According to r2SCAN+rVV10 on r2SCAN geometries, the recoil ejection of F from the surface of rearranged form of amorphous SiO2 with F (kick along the outward normal to the F atom, which has 1 F-Si bond to the surface and is outermost, 1.45 nm² cell at 0 K) (remark: not checked against measurements; a learned potential made the glass) has an energy cost of removing a neutral fluorine atom with all atomic positions fixed of 7.12 eV.

At the r2SCAN with half a core hole level, the O atom (of those within 4 Å) whose 1s level changes most at an O vacancy (charge +2) in glassy InGaZnO₄ (remark: such values missed their lab check; a learned potential made the glass; some sites include a lasting rearrangement of the glass) shows a mean E_onset at the O K edge (3 sites bonded to 1 In + 2 Zn, threshold 0.25 Mb, broadening 1 eV, calibrated to expt. ZnO peak) of 531.42 eV, an O K-edge XAS centroid (528–548 eV, 1 eV broadening, calibrated to the measured ZnO peak, averaged over 64 sites) of 538.68 eV, a lowest O K-edge XAS centroid among 64 sites (528–548 eV window, 1 eV broadening, aligned to the experimental peak of ZnO) of 538.09 eV, a highest of 64 site-resolved oxygen K-edge absorption centroids (taken from 528 to 548 eV, spectra broadened by 1 eV and calibrated to the experimental ZnO peak) of 539.49 eV, a 1σ spread of the O K-edge absorption centroid over 64 sites of 0.31 eV and an intensity-weighted mean energy of the O K-edge absorption from 528 to 548 eV, averaged over the 3 sites bonded to 2 gallium and 2 zinc atoms, with 1 eV broadening and calibration to the measured peak of ZnO of 539.03 eV.